First-principles data

| Compound | Functional | Remark | d<sub>min</sub>(adatom–Ge) at the saddle point of the lowest-energy hopping path [Å] | Δz from the clean surface's topmost atom, at the saddle point of the hop with the lowest activation energy [Å] | Bader partial charge at the lowest-barrier hop's transition state [e] | abs(μ<sub>spin</sub>) on the adatom (Hirshfeld, easiest-hop saddle) [μB] |
|---|---|---|---|---|---|---|
| a single Pt adatom on bare Ge(100), with buckled dimers (p(2×2)) | r²SCAN+rVV10 | a lower site may have been missed | 2.36 | 0.44 | -0.63 | 0.00 |